Crystal, Symmetry, Method, Modulus of elasticity in shear [GPa], Modulus of elasticity [GPa], Transverse contraction ratio, Calculated density [g/cm³], Bulk modulus of elasticity [GPa], Universal anisotropic index
La3AuTe2, C2/m, r2SCAN+rVV10, 20.4, 54.7, 0.34, 7.38, 58.3, 1.4
Sc2MgIr4In, P4/mmm, DFT (r2SCAN), 87.1, 225, 0.29, 12.9, 181, 0.22
GdMgPt, P-62m, DFT (r2SCAN), 27.7, 75.3, 0.36, 9.66, 88.4, 0.56
Mg3Au2Ga3, No. 63, DFT (r2SCAN), 20.0, 55.2, 0.38, 7.50, 74.4, 1.1
Ba3P2, No. 122, r2SCAN+rVV10, 18.5, 46.4, 0.25, 4.50, 31.3, 0.31
Ca5PdO6, No. 12, DFT (r2SCAN), 76.2, 190, 0.24, 4.19, 124, 0.11
Y6Pd16Al7, No. 225, DFT (r2SCAN), 49.3, 130, 0.32, 8.01, 122, 0.06
ZrPd6Al, P4/mmm, DFT (r2SCAN), 73.5, 195, 0.32, 10.3, 183, 0.70
LaNiCuGe2, No. 129, DFT (r2SCAN), 60.5, 154, 0.27, 7.70, 112, 0.34
Ag6TaNbTe8, P-4m2, r2SCAN+rVV10, 10.8, 28.1, 0.30, 6.31, 22.8, 0.49
AgMn(SeO4)2, No. 2, DFT (r2SCAN), 21.4, 54.1, 0.26, 4.85, 31.0, 1.4
Sc8Ga2Sn, No. 12, DFT (r2SCAN), 35.1, 90.0, 0.28, 4.26, 68.5, 1.2
FePt6Zn, No. 123, DFT (r2SCAN), 83.5, 224, 0.34, 18.2, 241, 0.41
C6H4AgN5, P-1, r2SCAN+rVV10, 8.2, 21.8, 0.33, 2.56, 15.0, 6.5
MoNi2Zn, No. 123, DFT (r2SCAN), 98.8, 256, 0.30, 9.47, 208, 0.91
Y3In2Al, No. 123, DFT (r2SCAN), 27.6, 72.3, 0.31, 5.70, 63.6, 5.0
YAl7N8, No. 8, DFT (r2SCAN), 93.1, 240, 0.29, 3.59, 187, 0.06
Ba6Pd2Cu, No. 12, r2SCAN+rVV10, 5.8, 15.1, 0.30, 4.54, 12.0, 0.74
La2Ni3Si6, No. 65, DFT (r2SCAN), 83.1, 204, 0.23, 5.68, 124, 0.18
CrRh4ZnGa2, P4/mmm, DFT (r2SCAN), 88.9, 234, 0.31, 10.3, 208, 0.64
Ag8Zn, No. 139, DFT (r2SCAN), 28.7, 78.9, 0.38, 10.1, 105, 1.6
ordered Ba0.5Sr0.5Zn, No. 26, DFT (r2SCAN), 8.0, 21.6, 0.34, 4.42, 22.9, 0.62
CaIrAsO6, No. 163, DFT (r2SCAN), 57.7, 150, 0.30, 6.08, 107, 1.0
CaZn2Ga2, No. 139, DFT (r2SCAN), 32.5, 83.5, 0.28, 5.48, 63.2, 0.45